Simulation summary

HSE06 hybrid DFT run on InAs, Pb replacing In, charge state +1 finished: radial distance R of the 4 nearest As atoms from Pb = 2.71 Å, stretching force constant between lead and each of its 4 nearest arsenic atoms = 5.3 eV/Å²